With r2SCAN+rVV10, we obtain for Li2B2S5 (No. 63) a crystal density of 1.88 g/cc, an energy relative to the most stable decomposition products of 29 meV per atom and an energy of cohesion of 4.27 eV/atom.

With r2SCAN+U, we obtain for V2O3 (No. 15) a crystal density of 4.91 g/cc. When V2O3 (corundum, R-3c) is measured, the density is 4.87 g/cm³ (given as specific gravity).

With DFT-r2SCAN, we obtain for Na3AlAs2 (No. 72) a crystal density of 2.82 g/cc, an energy relative to the most stable decomposition products of -42 meV per atom and an energy of cohesion of 2.76 eV/atom. In experiments on it, the density is 2.8 g/cm³ (orthorhombic, calculated from lattice parameters, X-ray).

Calculations on NdTe2 (No. 129) with r2SCAN+rVV10 yield a crystal density of 7.22 g/cc, an energy relative to the most stable decomposition products of 12 meV per atom and a DOS at EF of 0.18 per eV per atom.